According to rVV10, Li₂Mg (Fd-3m) (remark: without LO-TO splitting) has a highest zone-center phonon frequency of 499 cm⁻¹.

At the GGA-PBE level, CdPb₃Se₃Te (Cm) (on the lattice of Pb3GeTeSe3) (remark: without LO-TO splitting) shows a highest zone-center phonon frequency of 147 cm⁻¹.